Computed values

Crystal & System & Functional & Remark & ΔH_298 with respect to the isolated reactants [kJ/mol] \\
\hline
an intermediate of the gas-phase silylation Pt(CH3)2(cod) + Si2Cl6 → Pt(SiCl3)(CH3)(cod) + SiCl3CH3 & singlet, whose only reacting bonds are the old Pt-C and the new Pt-Si; cod: 1,5-cyclooctadiene & ωB97M-V//ωB97X-D3(BJ) & not checked against measurements & -85.5 \\
reactant complex of the gas-phase protolysis Nb((CH3)3CN)(N(CH3)2)3 + CH3OH → Nb((CH3)3CN)(N(CH3)2)2(CH3O) + HN(CH3)2 & calculated as a singlet & r2SCAN-D4//ωB97X-D3(BJ) & not checked against measurements & -30.4 \\
MoOCl$_4$···CH$_3$SH precursor complex on the gas-phase protolysis pathway to MoO(CH$_3$S)Cl$_3$ + HCl & calculated as a singlet & PBE0-D3(BJ)//ωB97X-D3(BJ) & not checked against measurements & -52.3 \\
reactant complex of the gas-phase abstraction Pt(CH3)2(cod) + F → Pt(CH2)(CH3)(cod) + HF & doublet; cod: 1,5-cyclooctadiene & PW6B95-D3(BJ)//ωB97X-D3(BJ) & not checked against measurements & -193.1 \\
the reactant complex of the gas-phase abstraction Hf(CH3O)4 + NH2 → Hf(CH3O)3(HCHO) + NH3 & doublet & PW6B95-D3(BJ)//ωB97X-D3(BJ) & not checked against measurements & -38.9 \\
the product complex of the gas-phase ligand exchange WH2Cl4 + AlH3 → WH3Cl3 + AlH2Cl & singlet & r2SCAN-D4//ωB97X-D3(BJ) & not checked against measurements & -224.2 \\
reactant complex of the gas-phase protolysis Ta((CH3)3CN)(N(CH3)2)3 + (CH3)2NNH2 → Ta(CH3N(CH3)NH)((CH3)3CN)(N(CH3)2)2 + HN(CH3)2 & calculated as a singlet & PW6B95-D3(BJ)//ωB97X-D3(BJ) & not checked against measurements & -40.4 \\
reactant complex of the gas-phase abstraction Rh(Me-amd)(CO)2 + F → Rh(CH3NC(CH2)NCH3)(CO)2 + HF & doublet; Me-amd: N,N'-dimethylacetamidinate & PW6B95-D3(BJ)//ωB97X-D3(BJ) & not checked against measurements & -218.5 \\
TaBr$_5$···CH$_3$CH$_2$OH precursor complex on the gas-phase protolysis pathway to Ta(CH$_3$CH$_2$O)Br$_4$ + HBr & calculated as a singlet & r2SCAN-D4//ωB97X-D3(BJ) & not checked against measurements & -83.5 \\
the reactant complex of the gas-phase protolysis W(CH3O)2Br3 + CH3OH → W(CH3O)3Br2 + HBr & doublet & r2SCAN-D4//ωB97X-D3(BJ) & not checked against measurements; strong spin-orbit coupling is left out & -95.0 \\
product complex of the gas-phase ligand exchange Rh(hfac)(CO)2 + SiH3N(CH3)2 → Rh(N(CH3)2)(CO)2 + SiH3OC(CF3)(CHC(CF3)(O)) & singlet; hfac: hexafluoroacetylacetonate & PW6B95-D3(BJ)//ωB97X-D3(BJ) & not checked against measurements & -26.0 \\
product complex of the gas-phase protolysis RuCp2 + HBr → RuCpBr + CpH & calculated as a singlet & PW6B95-D3(BJ)//ωB97X-D3(BJ) & not checked against measurements & 32.0 \\
reactant complex of the gas-phase ligand exchange ScCp2Cl + AlH3 → ScHCpCl + AlH2Cp & calculated as a singlet & ωB97M-V//ωB97X-D3(BJ) & not checked against measurements & -156.7 \\
exit-channel complex of the gas-phase MoO$_2$F$_2$ + SiH(CH$_3$)$_3$ → MoH(O)$_2$F + SiF(CH$_3$)$_3$ ligand exchange & calculated as a singlet & r2SCAN-D4//ωB97X-D3(BJ) & not checked against measurements & -55.7 \\
pre-reaction complex for the gas-phase abstraction reaction TiI4 + GeH3 → TiI3 + GeH3I & doublet & r2SCAN-D4//ωB97X-D3(BJ) & not checked against measurements & -2.2 \\
pre-reactive complex in the gas-phase reaction of YCl$_3$ with HN(CH$_3$)$_2$ forming Y(N(CH$_3$)$_2$)Cl$_2$ and HCl & calculated as a singlet & ωB97M-V//ωB97X-D3(BJ) & not checked against measurements & -163.0 \\